DFT results

According to PBEsol (partly with r²SCAN force constants) + T-matrix, substitutional Bi on the C site (BiC) in 3C-CSi (charge state +1) (remark: not checked against measurements; the defect's scattering is probably a little low; a charged defect's resonance can depend on the cell's size) has a ν_res, lowest resonant scattering frequency of phonons, sharp or broad, from phase shifts of 2.9 THz.

According to HSE06 (partly with r²SCAN force constants) + T-matrix, substitutional C on the Be site (CBe) in wurtzite BeO (P6_3mc) (-2 charge state, C relaxes to an interstitial-like position next to the vacated site) (remark: not checked against measurements; the defect's scattering is probably a little low; a charged defect's resonance can depend on the cell's size) has a ν_res, lowest resonant scattering frequency of phonons, sharp or broad, from phase shifts of 5.2 THz.

At the PBEsol (partly with r²SCAN force constants) + T-matrix level, substitutional Mg on the Ge site (MgGe) in zinc blende GeSi (neutral defect with 2 unpaired electrons, host modeled as ordered) (remark: not checked against measurements; leaves out scattering by the defect's spin or reorientation; the change in the bonds probably reaches beyond the atoms calculated; rough, as its electronic state depends on the k-points; the real, disordered material conducts heat much less well) shows a ν_res, lowest resonant scattering frequency of phonons, sharp or broad, from phase shifts of 2.4 THz.

According to PBEsol (partly with r²SCAN force constants) + T-matrix, substitutional Na on the Al site (NaAl) in corundum (Al2O3) (charge state -2) (remark: not checked against measurements; the defect's scattering is probably a little low; a charged defect's resonance can depend on the cell's size) has a ν_res, lowest resonant scattering frequency of phonons, sharp or broad, from phase shifts of 7.2 THz.

According to PBEsol (partly with r²SCAN force constants) + T-matrix, H on N's site in wurtzite AlN (P63mc) (charge -1, 1 unpaired electron, H relaxed off the site, like an interstitial beside a vacancy) (remark: not checked against measurements; the defect's scattering is probably a little low; a charged defect's resonance can depend on the cell's size; leaves out scattering by the defect's spin or reorientation; the change in the bonds probably reaches beyond the atoms calculated; from a small supercell, whose images affect the defect strongly) has a ν_res, lowest resonant scattering frequency of phonons, sharp or broad, from phase shifts of 3.5 THz.

At the r²SCAN + T-matrix level, substitutional Ge on the P site (GeP) in zinc blende BP (charge state -1) (remark: not checked against measurements) shows a ν_res, lowest resonant scattering frequency of phonons, sharp or broad, from phase shifts of 6.0 THz.

At the HSE06 (partly with r²SCAN force constants) + T-matrix level, As on Hf's site in monoclinic HfO2 (P21/c) (charge +1) (remark: not checked against measurements; the defect's scattering is probably a little low; a charged defect's resonance can depend on the cell's size; the host's anharmonic force constants fit less well than usual) shows a ν_res, lowest resonant scattering frequency of phonons, sharp or broad, from phase shifts of 4.4 THz.